Computed values

1. reaction Mo((CH3)3CN)2(N(CH3)2)2(g) + CH3CH(CH3)OH(g) → Mo(s) + 2 CH3C(CH3)NH(g) + CH3C(CH3)O(g) + 2 CH3NCH2(g) + 2 CH4(g): ωB97M(2) with measured sublimation enthalpies (remark: the same calculation in ωB97M-V missed its lab check) change in enthalpy on reaction, ΔH, at 298 K 1.86 eV